- TiP-type ZrAs (P63/mmc), +2.4% biaxial strain in the (0001) plane: DFT (PBE) N(E) within ~0.2 eV of E<sub>F</sub> 0.338 states/eV per atom